DFT results

Calculations on an O atom (bonded to 3 In and 1 Zn; 3.27 Å from the defect) at interstitial H (charge -1; as H on metal; nearest metals Zn at 1.6 Å, In at 1.8 Å, In at 3.4 Å, In at 3.4 Å and Zn at 3.4 Å) in amorphous InGaZnO4 (cooled at 3 K/ps) with HSE06 on r²SCAN geometries (remark: such values missed their lab check; a learned potential made the glass; usually not the lowest form at this charge; includes a lasting rearrangement of the glass) yield a ¹⁷O quadrupolar coupling constant C_Q of 2.32 MHz.